r²SCAN run on W2C (space group P-31m), (11-21) surface finished: vacuum work function = 4.72 eV; vs observed: W2C (phase not stated): work function 4.58 eV (Richardson value, A = 190 A/cm2K2, thermionic emission)